First-principles data

reaction Ru(dmbd)(CO)3* + O* → Ru(CH3C(CH)C(CH2)CH3)(CO)3* + OH* on Ru(10-15), dmbd: 2,3-dimethylbutadiene by r²SCAN+rVV10//rev-vdW-DF2 (remark: the same calculation in rev-vdW-DF2 missed its lab check; only an estimate, as no saddle converged) => transition-state energy relative to the separately adsorbed reactants 1.57 eV
reaction of adsorbed MoO₂Cl₂ with adsorbed Zn to give adsorbed MoO₂Cl and adsorbed ZnCl on Mo(110) pre-covered with 14.3 Zn atoms per nm², A = 1.12 nm² by rev-vdW-DF2 (remark: this method missed its lab check on clean surfaces' barriers; the barrier may be too low, as DFT didn't follow the whole path; DFT didn't follow the whole path) => transition-state energy relative to the separately adsorbed reactants 0.09 eV